First-principles data

Crystal & Symmetry & Case & Functional & Remark & Result \\
\hline
In-Ga-Zn oxide (amorphous, 4:1:1 metal atomic ratio) & - & O atom (bonded to 2 In and 1 Ga; 3.72 Å from the defect) at an O vacancy (charge 0; the missing O was bonded to 4 In; nearest metals In at 1.8 Å, In at 2.0 Å, In at 2.4 Å, In at 2.7 Å and In at 3.6 Å) & LAK on r²SCAN geometries & such values missed their lab check; a learned potential made the glass; it may ionize in a larger cell & quadrupole coupling C_Q of ¹⁷O 5.21 MHz \\
alpha-quartz GeO2 & P3121 & Al on Ge's site next to P on Ge's site, charge 0, C1 symmetry, local vibrational mode: the 2nd highest of 12, mainly a stretch of O-P & HSE06 at r²SCAN's lattice & its lab check passed, but had no case like this & harmonic wavenumber 1092 cm-1 \\
interstitial H near the interface of pseudomorphic Al0.5Ga0.5N on GaN(0001) & - & 2.4 Å into the Al0.5Ga0.5N from interface 1, the Ga face, (0001), of GaN against Al0.5Ga0.5N, bonded to 1 N at charge +1, bonded to 1 Al + 2 Ga at charge -1 & HSE & one site in one model & net spin moment (charge state 0) 1 μB; intrinsic atomic orbital (IAO) charge of the H atom (charge state 0) 0.04 e; largest Hirshfeld spin of one atom, on H (charge state 0) 0.35 μB \\
otherwise clean (110)-oriented GaSb surface & - & reaction AsH2* → AsH* + H* (decomposition of an adsorbed fragment; the group's H moves to a surface Sb atom that is three or more bonds from its site, and its As atom bonds to a surface Ga atom that is two bonds from its site) at two bonded surface atoms (Ga-AsH2 and Sb-H), surface cell area 1.58 nm² & transition-state theory on r²SCAN+rVV10 & this method missed its lab check on barriers; the surface rearranged as it relaxed & log10 of the rate constant of crossing the barrier in s⁻¹ (400 °C) 0.8; log10 of the rate constant of crossing the barrier in s⁻¹ (550 °C) 2.8; log10 of the rate constant of crossing the barrier in s⁻¹ (700 °C) 4.3 \\